## HfAsSe (Immm)
DFT-r2SCAN results
permittivity at 633 nm (ε1): 5.1
permittivity at 633 nm (ε2): 15

## Cs3PmAc2Se6 (C2/m)
r2SCAN+rVV10 results
remark: 4f levels left out
calculated band gap: 2.5 eV

## Cu4MgSc3 (R-3m)
DFT-r2SCAN results
reflectance (450 nm): 36 %
reflectance (550 nm): 42 %
reflectance (633 nm): 55 %
reflectance (650 nm): 57 %

## AgCrS2 (P63/mmc)
DFT-r2SCAN results
net magnetic moment: 0.0 μB/atom

## Ba3Ga4Rh2 (C2/m)
DFT-r2SCAN results
electrons per atom (filled shells, Ba 5p): 5.9
band centre from the Fermi level (filled shells, Ba 5p): -13.82 eV
electrons per atom (filled shells, Rh 4d): 8.5
band centre from the Fermi level (filled shells, Rh 4d): -2.26 eV
electrons per atom (filled shells, Ga 4s): 1.4
band centre from the Fermi level (filled shells, Ga 4s): -6.04 eV

## C26H32Cl4N4O2Pt (P-1)
r2SCAN+rVV10 results
nearest neighbours (H–C): 1.08 Å
nearest neighbours (N–C): 1.30 Å
nearest neighbours (C–O): 1.32 Å
nearest neighbours (C–C): 1.39 Å
nearest neighbours (N–Pt): 2.07 Å
nearest neighbours (Pt–Cl): 2.33 Å

## Al2AuLa2 (C2/m)
DFT-r2SCAN results
nearest neighbours (Au–Al): 2.68 Å
nearest neighbours (La–Au): 3.23 Å
nearest neighbours (La–Al): 3.24 Å

## C2H2CuN3 (P-1)
DFT-HSE06 results
calculated least direct gap: 3.76 eV
calculated band gap with spin-orbit coupling: 3.60 eV

## C4H12N14O2 (P21/c)
r2SCAN + SOC results
valence spin splitting: 0.00 meV
valence spin splitting coefficient α: 0.00 eV Å
conduction spin splitting: 0.00 meV
conduction spin splitting coefficient α: 0.00 eV Å

## Al3Co4Ta (I4/mmm)
DFT-r2SCAN results
quadrupole coupling size (Co): 18.2 MHz
highest NQR line (Co): 3.86 MHz

## Ge2IrMn (C2/m)
DFT-r2SCAN results
electrons per atom (filled shells, Mn 3d): 5.8
band centre from the Fermi level (filled shells, Mn 3d): -2.63 eV
electrons per atom (filled shells, Ir 5d): 8.0
band centre from the Fermi level (filled shells, Ir 5d): -3.43 eV
electrons per atom (filled shells, Ge 4s): 1.5
band centre from the Fermi level (filled shells, Ge 4s): -9.27 eV

## SnVW (I4/mmm)
DFT-r2SCAN results
shear modulus: 77.2 GPa
Young's modulus: 198 GPa
Poisson ratio: 0.28
density: 10.9 g/cm³
hydrostatic bulk modulus: 152 GPa
universal anisotropy index: 0.05

## Cs2SrYbSb2 (P-4m2)
r2SCAN+rVV10 results
calculated band gap: 0.2 eV

## Ag7Al12Sr2 (P-6)
DFT-r2SCAN results
states at the Fermi level: 0.34 per eV per atom

## C3H7N11O2 (Cc)
r2SCAN+rVV10 results
hole mass (at 4° from a): 4.7 m_e
hole mass (along b): 5.3 m_e
hole mass (at 4° from the normal to the ab plane): 33 m_e

## Mo2TaV (P4/mmm)
DFT-r2SCAN results
interband ε2 (0.5 eV): 52
interband ε2 (0.75 eV): 35
interband ε2 (1 eV): 29
interband ε2 (1.25 eV): 27
interband ε2 (1.5 eV): 27
interband ε2 (2 eV): 22